{"compound": "L12 Pd3Sn", "space_group": "No. 221", "method": "PET-MAD-S 1.6 (machine-learned potential)", "bulk modulus B [GPa]": 134}
{"compound": "tetragonal ScSi2NbO8", "space_group": "No. 119", "method": "DFT (LDA)", "calculated lowest direct bandgap [eV]": 2.961}